Computed values

Q: What does r2SCAN+rVV10 give for a surface O atom (bonded to H and Al, and to Si of the adsorbate; donating an H bond to Cl; 0.4 Å below the adsorbate-free surface's top heavy atom) beside reacted Si(nPr)Cl3 (split into C3H7Cl2Si (on O) and Cl (with no bond to the surface)) on Al<sub>2</sub>O<sub>3</sub> (amorphous, 7.2 surface OH per nm²) (coverage = 0.90/nm2) (remark: one small patch, and a learned potential made the glass; the surface is metastable, as it has a lower form; other products may be lower)?
A: The internuclear distance of the oxygen-hydrogen bond is 1.06 angstrom, the internuclear distance of the oxygen-aluminum bond is 1.98 angstrom, the substrate–adsorbate bond distance d(O–Si) is 1.66 angstrom and the hydrogen-bond distance from the donated H to the Cl acceptor is 1.80 angstrom.

Q: What does r2SCAN+rVV10 give for an O atom (in C7H12HfNO2; bonded to H, O and Hf; donating an H bond to O) of the adsorbed product of the step O-Hf(C5H5)(NMe2)2* + H2O2 → O-Hf(C5H5)(NMe2)(OOH)* + HNMe2 (earlier: HfCp(NMe2)3 binds at O-H and loses NMe2 as HNMe2) on (101) face of alpha-cristobalite SiO<sub>2</sub> carrying 4.9 hydroxyls per square nanometre as single silanols (coverage = 0.61/nm2) (remark: the product may have lower forms)?
A: The internuclear distance of the oxygen-hydrogen bond is 1.00 angstrom, the O–O bond length is 1.48 angstrom, the internuclear distance of the oxygen-hafnium bond is 2.23 angstrom, the hydrogen-bond distance from the donated H to the O acceptor is 1.62 angstrom and the height along the surface normal, measured from the adsorbate-free slab's topmost heavy atom is 1.9 angstrom.

Task: estimate the r2SCAN+rVV10 result for an O atom (bonded to H and C, and to Ga of the surface; donating an H bond to O) of intact adsorbed iPrOH on InGaZnO<sub>4</sub> (amorphous, 6.9 surface OH per nm²) (coverage = 0.86/nm2) (remark: one small patch, and a learned potential made the glass; the surface is metastable, as it has a lower form).
Answer: internuclear distance of the oxygen-hydrogen bond 0.99 angstrom, internuclear distance of the oxygen-carbon bond 1.45 angstrom, O–Ga bond length to the surface 2.11 angstrom, hydrogen-bond distance from the donated H to the O acceptor 1.65 angstrom and height along the surface normal, measured from the adsorbate-free slab's topmost heavy atom -0.2 angstrom

Task: estimate the r2SCAN+rVV10 result for a surface O atom (bonded to H and 2 Hf; 0.1 Å above the adsorbate-free surface's top heavy atom) beside reacted EtSH (split into C2H5S (on Hf) and H (on O)) on pristine monoclinic HfO<sub>2</sub>(001) (coverage = 0.95/nm2) (remark: the surface is metastable, as it has a lower form; other products may be lower).
Answer: internuclear distance of the oxygen-hydrogen bond 0.97 angstrom, minimum O–Hf bond length 2.05 angstrom and maximum bond distance r<sub>max</sub>(O–Hf) 2.42 angstrom

Task: estimate the r2SCAN+rVV10 result for an O atom (in C7H12HfNO; bonded to H and Hf, and to Zr of the surface; accepting an H bond from O) of the adsorbed product of the step O-Hf(C5H5)(NMe2)2* + H2O → O-Hf(C5H5)(NMe2)(OH)* + HNMe2 (earlier: HfCp(NMe2)3 binds at O-H and loses NMe2 as HNMe2) on hydroxyl-covered monoclinic ZrO<sub>2</sub>(-111) with a bridging OH density of 4.5 × 10¹⁴ cm⁻² (coverage = 0.75/nm2) (remark: the product may have lower forms).
Answer: internuclear distance of the oxygen-hydrogen bond 0.96 angstrom, internuclear distance of the oxygen-hafnium bond 2.09 angstrom, O–Zr bond length to the surface 2.28 angstrom, hydrogen-bond distance to the H of the donor O–H group 2.18 angstrom and height along the surface normal, measured from the adsorbate-free slab's topmost heavy atom 0.6 angstrom

Q: What does r2SCAN+rVV10 give for an O atom (bonded to H, and to Ti of the surface) of intact adsorbed OH on TiN(111) with a mixed O/OH termination (O:OH = 2:1) filling all sites of the next N layer (coverage = 1.08/nm2) (remark: an idealized termination; at best metastable, as a reacted form is lower; a bond of the surface opens)?
A: The internuclear distance of the oxygen-hydrogen bond is 0.96 angstrom, the O–Ti bond length to the surface is 1.81 angstrom and the height along the surface normal, measured from the adsorbate-free slab's topmost heavy atom is 2.4 angstrom.

Task: estimate the r2SCAN+rVV10 result for an O atom (in OH; bonded to H, and to Si of the surface) of reacted acetylacetone (enol) (split into C5H7O (on Si) and OH (on Si)) on pristine p(2×2)-reconstructed Si(100) with buckled dimers (coverage = 0.85/nm2) (remark: other products may be lower).
Answer: internuclear distance of the oxygen-hydrogen bond 0.96 angstrom, O–Si bond length to the surface 1.66 angstrom and height along the surface normal, measured from the adsorbate-free slab's topmost heavy atom 1.2 angstrom